| formula | system | functional | remark | result |
|---|---|---|---|---|
| Hf in place of one Si atom 3.1 Å below the Si-terminated PtSi(011) surface | axes b < a < c | BEEF-vdW on rescaled rev-vdW-DF2 geometries | the same calculation in rev-vdW-DF2 missed its lab check on pure metals | substitution energy (Hf taken from solid Hf, Si returned to solid Si) -0.28 eV; segregation energy (from the like site 5.1 Å deep, negative if this site is favored) -0.49 eV |
| H_i in amorphous Ga2O3 | q = -1, hydroxyl site: O coordinated by Ga (1.98 Å), Ga (2.01 Å), next O 2.1 Å away from H | r2SCAN | a learned potential made the glass; this method's wavenumbers just missed their lab check | harmonic O-H stretch wavenumber 3645 cm-1; O-H bond length 0.970 Å; Bader charge of H 0.58 e |
| Ru(chd)(CO)3 adsorbed on Al-terminated RuAl(100) precovered with 14.9 Al per nm² | 1.61 nm² cell, chd: 1,3-cyclohexadiene | RPBE//rev-vdW-DF2 | the same calculation in rev-vdW-DF2 missed its lab check on clean surfaces; the surface itself rearranges; the layer is metastable | adsorption energy (negative if bound) 0.56 eV |
| Si(100)-(2×1), with one H on each dimer atom | O atom (bonded to 2 Si of the surface; accepting an H bond from O) of reacted H2O2 (split into O (on Si) and H2O (with no bond to the surface)), coverage 0.85 per nm² | PBEsol ΔSCF on r2SCAN+rVV10 geometries | not checked against measurements; other products may be lower | core-level O 1s binding-energy shift (relative to O bonded to H and O in gaseous H2O2) -4.74 eV |
| Ir on W's site in amorphous Ta40W35Si25 | mean over sites | r2SCAN | a learned potential made the glass | Bader charge of Ir -1.68 e; Bader volume of Ir 20.5 Å³; magnetic moment of Ir 0.0 μB; distance from Ir to its nearest atom 2.40 Å |
| monoclinic (P21/c) ZrO2 with Y on 3.12% of cation sites and F on 1.56% of anion sites | stress-free, Zr31YO63F SQS supercell, one configuration | r2SCAN+rVV10 | - | mean Bader charge of Y 2.25 e; mean Bader charge of Zr 2.68 e; mean Bader charge of O -1.34 e; mean Bader charge of F -0.81 e |
| the reaction MoCp(CO)2(NO)* + H* → Mo(CO)2(NO)* + CpH* on Mo(110) | - | harmonic transition-state theory on rev-vdW-DF2 | this method missed its lab check on barriers; only an estimate, as no saddle converged | log10 of the forward rate constant in s⁻¹ (200 °C, per site at unit coverages) -21.3; log10 of the forward rate constant in s⁻¹ (300 °C, per site at unit coverages) -15.1; log10 of the forward rate constant in s⁻¹ (400 °C, per site at unit coverages) -10.8; log10 of the backward rate constant in s⁻¹ (300 °C, per site at unit coverages) -7.7 |
| hydroxylated α-Al2O3 (0001) facet with bridge-bonded OH at a surface concentration of 15.3/nm² | O atom (bonded to H and C) of intact adsorbed CF3COOH, surface coverage 0.73 nm⁻² | r2SCAN ΔSCF on r2SCAN+rVV10 geometries | not checked against measurements; partly dissociated, with a bond stretched by over 18% | core-level O 1s binding-energy shift (relative to O bonded to H and C in gaseous CF3COOH) -4.21 eV; initial-state part of the O 1s shift (relative to O bonded to H and C in gaseous CF3COOH) -2.55 eV; final-state (screening) part of the O 1s shift (relative to O bonded to H and C in gaseous CF3COOH) -1.66 eV |